First-principles data

According to r2SCAN, CaMgZn2In (I-4m2) has an energy of formation of -0.29 eV per atom.
At the PBEsol level, Ba4N2HBr (R-3m) (+1.5% biaxial strain in the (0001) plane) (remark: doubtful) shows a mean electronic relative permittivity of 6.230 and a long-wavelength refractive index (mean over directions) of 2.496.
At the PBEsol level, AgHf2V3 (R-3m) (remark: doubtful) shows a resistivity from phonons at 300 K (in the basal plane) of 76.14 μΩ cm, a resistivity from phonons at 300 K (along c) of 97.55 μΩ cm, an electron-phonon coupling constant λ of 0.859 and an electrons' mean free path at 300 K of 1.494 nm.
According to PBEsol, Au2MnGeS4 (I-4) has an energy of formation of -0.19 eV per atom.